Within HSE06 ΔSCF on r2SCAN geometries, a Ga atom (neighbours O at 1.83, 1.86 and 1.87 Å; H at 1.60 Å; nearest metal In at 3.25 Å; 1.6 Å from the defect) at an O vacancy holding one H (charge -1; as H on metal; the missing O was bonded to 2 In, 1 Ga and 1 Zn; nearest metals Zn at 1.8 Å, In at 1.8 Å, Ga at 1.9 Å, In at 2.7 Å and Ga at 3.3 Å) in amorphous InGaZnO4 (cooled at 270 K/ps) (remark: not checked against measurements; a learned potential made the glass; it may ionize in a larger cell; metals trap two of the electrons, and in HSE06 such forms are almost never as stable as charge +1; includes a lasting rearrangement of the glass; without the cell's charged background, about 0.2 eV higher per unit of positive charge) is found to have a core-level Ga 2p binding-energy shift (relative to its element's mean in the defect-free film) of 0.03 eV.